DFT results

crystal & system & functional & remark & result \\
\hline
wurtzite ZnO(10-10) bearing 11.9 F per nm² after fluorination & surface Zn atom (bonded to 2 O and F, and to Cl of the adsorbate; 1.2 Å below the adsorbate-free surface's top heavy atom) beside reacted SiMe3Cl (split into C3H9Si (on F) and Cl (on Zn)), areal coverage of 0.75 per square nanometer & HSE06 ΔSCF on r2SCAN+rVV10 geometries & its lab check passed, but had no case like this; the surface is metastable, as it has a lower form; other products may be lower & Zn 2p3/2 BE shift from the substrate signal 0.24 eV \\
a-InGaZnO4 (6.9 OH/nm²) & surface Zn atom (bonded to 4 O; 2.5 Å below the adsorbate-free surface's top heavy atom; one of 2 alike) beside the adsorbed product of the step O-InCl2* + H2O → O-InCl(OH)* + HCl (earlier: InCl3 monomer binds at O-H and loses Cl as HCl), areal coverage of 0.86 per square nanometer & PBEsol ΔSCF on r2SCAN+rVV10 geometries & its lab check passed, but had no case like this; one small patch, and a learned potential made the glass; the surface is metastable, as it has a lower form; the product may have lower forms & Zn 2p3/2 BE shift from the substrate signal -0.12 eV \\
hydroxylated monoclinic ZrO2(-111), with 2.3 terminal OH, 2.3 bridging OH and 2.3 H2O per nm² & Zn atom (in C2H5Zn; bonded to C, and to 3 O of the surface) of the adsorbed product of the step O-H* + ZnEt2 → O-ZnEt* + C2H6, coverage 0.75 per nm² & PBEsol ΔSCF on r2SCAN+rVV10 geometries & not checked against measurements; the product may have lower forms & Zn 2p3/2 core-level binding-energy shift relative to Zn with 2 C neighbours in gaseous DEZ -2.30 eV \\